[r2SCAN meta-GGA] amorphous In-Ga-Zn-O (In:Ga:Zn = 1:3:6), O atom (bonded to 1 In, 1 Ga and 1 Zn; to 1 In, 1 Ga and 2 Zn without the defect; 2.28 Å from the defect) at an O vacancy holding one H (charge +1; as H on metal; the missing O was bonded to 1 In, 1 Ga and 2 Zn; nearest metals Zn at 1.9 Å, Zn at 2.0 Å, Ga at 2.4 Å, In at 2.4 Å and Zn at 2.9 Å) (remark: not checked against measurements; a learned potential made the glass; without the cell's charged background, about 0.2 eV higher per unit of positive charge; with the core hole its sign may differ): O 1s binding energy shift in the initial-state approximation, relative to the O mean in the pristine film = 0.11 eV, change in the atom's initial-state O 1s binding energy on introducing the defect = 0.45 eV
[r2SCAN meta-GGA] a-Ga-Zn-O (cation ratio Ga:Zn = 2:1), O atom (bonded to 3 Ga; 3.33 Å from the defect) at an O vacancy (charge +2; the missing O was bonded to 2 Ga and 1 Zn; nearest metals Ga at 1.9 Å, Ga at 2.1 Å, Zn at 2.5 Å, Ga at 3.4 Å and Ga at 3.5 Å) (remark: not checked against measurements; a learned potential made the glass; without the cell's charged background, about 0.2 eV higher per unit of positive charge; with the core hole its sign may differ): O 1s binding energy shift in the initial-state approximation, relative to the O mean in the pristine film = 0.08 eV, change in the atom's initial-state O 1s binding energy on introducing the defect = -0.33 eV
[r2SCAN meta-GGA] amorphous In-Ga-Zn-O (In:Ga:Zn = 1:4:1), O atom (bonded to 2 Ga and 1 Zn; 2.85 Å from the defect) at an O vacancy holding one H (charge -1; as H on metal; the missing O was bonded to 1 In and 2 Ga; nearest metals In at 1.7 Å, Ga at 1.9 Å, Ga at 1.9 Å, Ga at 3.2 Å and Ga at 3.6 Å) (remark: not checked against measurements; a learned potential made the glass; metals trap two of the electrons, and in HSE06 such forms are almost never as stable as charge +1; without the cell's charged background, about 0.2 eV higher per unit of positive charge; with the core hole its sign may differ): O 1s binding energy shift in the initial-state approximation, relative to the O mean in the pristine film = -0.58 eV, change in the atom's initial-state O 1s binding energy on introducing the defect = 0.02 eV
[r2SCAN meta-GGA] amorphous In-Ga-Zn-O (In:Ga:Zn = 1:2:1), O atom (bonded to 1 In, 1 Ga and 2 Zn; 3.76 Å from the defect) at an O vacancy holding one H (charge +1; as H on metal; the missing O was bonded to 1 In and 2 Zn; nearest metals Zn at 1.9 Å, In at 1.9 Å, Zn at 1.9 Å, Ga at 3.5 Å and Ga at 3.7 Å) (remark: not checked against measurements; a learned potential made the glass; includes a lasting rearrangement of the glass; without the cell's charged background, about 0.2 eV higher per unit of positive charge; with the core hole its sign may differ): O 1s binding energy shift in the initial-state approximation, relative to the O mean in the pristine film = 0.47 eV, change in the atom's initial-state O 1s binding energy on introducing the defect = 0.28 eV
[r2SCAN meta-GGA] a-In-Zn-O (cation ratio In:Zn = 1:1), O atom (bonded to 1 In and 3 Zn; 3.04 Å from the defect) at an O vacancy (charge +2; the missing O was bonded to 2 In and 2 Zn; nearest metals Zn at 2.1 Å, Zn at 2.2 Å, In at 2.3 Å, In at 2.8 Å and In at 3.3 Å) (remark: not checked against measurements; a learned potential made the glass; without the cell's charged background, about 0.2 eV higher per unit of positive charge; with the core hole its sign may differ): O 1s binding energy shift in the initial-state approximation, relative to the O mean in the pristine film = 0.40 eV, change in the atom's initial-state O 1s binding energy on introducing the defect = 0.14 eV
[r2SCAN meta-GGA] amorphous In-Ga-Zn-O (In:Ga:Zn = 2:1:3), O atom (bonded to 2 Ga and 2 Zn; 3.03 Å from the defect) at an O vacancy holding one H (charge -1; as H on metal; the missing O was bonded to 2 In and 2 Zn; nearest metals Zn at 1.7 Å, In at 1.8 Å, Zn at 2.0 Å, In at 2.4 Å and In at 3.5 Å) (remark: not checked against measurements; a learned potential made the glass; it may ionize in a larger cell; metals trap two of the electrons, and in HSE06 such forms are almost never as stable as charge +1; without the cell's charged background, about 0.2 eV higher per unit of positive charge; with the core hole its sign may differ): O 1s binding energy shift in the initial-state approximation, relative to the O mean in the pristine film = 0.54 eV, change in the atom's initial-state O 1s binding energy on introducing the defect = 0.10 eV
[r2SCAN meta-GGA] a-In-Zn-O (cation ratio In:Zn = 1:2), O atom (bonded to 4 Zn; 3.82 Å from the defect) at interstitial H (charge -1; as a hydroxyl; nearest metals Zn at 2.2 Å, Zn at 2.5 Å, Zn at 2.6 Å, In at 2.8 Å and In at 2.9 Å) (remark: not checked against measurements; a learned potential made the glass; it may ionize in a larger cell; metals trap two of the electrons, and in HSE06 such forms are almost never as stable as charge +1; without the cell's charged background, about 0.2 eV higher per unit of positive charge; with the core hole its sign may differ): O 1s binding energy shift in the initial-state approximation, relative to the O mean in the pristine film = 0.09 eV, change in the atom's initial-state O 1s binding energy on introducing the defect = 0.04 eV
[r2SCAN meta-GGA] amorphous Ga-Zn oxide (Ga:Zn = 1:1), O atom (bonded to 3 Ga and 1 Zn; to 3 Ga without the defect; 3.84 Å from the defect) at an O vacancy (charge +2; the missing O was bonded to 2 Ga and 1 Zn; nearest metals Ga at 2.0 Å, Ga at 2.1 Å, Zn at 2.1 Å, Ga at 2.2 Å and Ga at 3.2 Å) (remark: not checked against measurements; a learned potential made the glass; includes a lasting rearrangement of the glass; without the cell's charged background, about 0.2 eV higher per unit of positive charge; with the core hole its sign may differ): O 1s binding energy shift in the initial-state approximation, relative to the O mean in the pristine film = 0.80 eV, change in the atom's initial-state O 1s binding energy on introducing the defect = 0.41 eV
[r2SCAN meta-GGA] amorphous Ga2O3, O atom (bonded to 3 Ga; 2.86 Å from the defect) at an O vacancy (charge 0; the missing O was bonded to 3 Ga; nearest metals Ga at 1.7 Å, Ga at 1.7 Å, Ga at 2.1 Å, Ga at 3.1 Å and Ga at 3.2 Å) (remark: not checked against measurements; a learned potential made the glass; with the core hole its sign may differ): O 1s binding energy shift in the initial-state approximation, relative to the O mean in the pristine film = 0.16 eV, change in the atom's initial-state O 1s binding energy on introducing the defect = 0.27 eV
[r2SCAN meta-GGA] a-In-Ga-O (cation ratio In:Ga = 1:1), O atom (bonded to 3 Ga; 3.08 Å from the defect) at interstitial H (charge -1; as H on metal; nearest metals In at 1.8 Å, In at 2.1 Å, In at 3.1 Å, Ga at 3.3 Å and Ga at 3.3 Å) (remark: not checked against measurements; a learned potential made the glass; usually not the lowest form at this charge; includes a lasting rearrangement of the glass; without the cell's charged background, about 0.2 eV higher per unit of positive charge; with the core hole its sign may differ): O 1s binding energy shift in the initial-state approximation, relative to the O mean in the pristine film = 0.45 eV, change in the atom's initial-state O 1s binding energy on introducing the defect = 0.06 eV
[r2SCAN meta-GGA] amorphous In-Ga-Zn-O (In:Ga:Zn = 4:1:1), O vacancy holding one H (charge -1; with two electrons trapped on metals) (remark: not checked against measurements; a learned potential made the glass; without the cell's charged background, about 0.2 eV higher per unit of positive charge; with the core hole its sign may differ; most sites may ionize in a larger cell; some sites aren't minima in HSE06; some sites include a lasting rearrangement of the glass; most sites are probably less stable than at charge +1): initial-state O 1s binding energy shift (averaged over O atoms within 4 Å of the defect, relative to the same atoms in the defect-free structure, mean of 23 sites) = -0.05 eV, initial-state O 1s binding energy shift (averaged over O atoms within 4 Å of the defect, relative to the same atoms in the defect-free structure, minimum of 23 sites) = -0.18 eV, highest of 23 per-site averages of the initial-state O 1s XPS binding energy shift for oxygen within 4 Å of the defect, with respect to the same atoms in its absence = 0.07 eV
[r2SCAN meta-GGA] a-Ga-Zn-O (cation ratio Ga:Zn = 1:5), O atom (bonded to 4 Zn; 3.91 Å from the defect) at an O vacancy holding one H (charge -1; as H on metal; the missing O was bonded to 1 Ga and 3 Zn; nearest metals Ga at 1.6 Å, Zn at 1.8 Å, Zn at 2.1 Å, Zn at 2.7 Å and Ga at 3.2 Å) (remark: not checked against measurements; a learned potential made the glass; metals trap two of the electrons, and in HSE06 such forms are almost never as stable as charge +1; without the cell's charged background, about 0.2 eV higher per unit of positive charge; with the core hole its sign may differ): O 1s binding energy shift in the initial-state approximation, relative to the O mean in the pristine film = -0.47 eV, change in the atom's initial-state O 1s binding energy on introducing the defect = 0.00 eV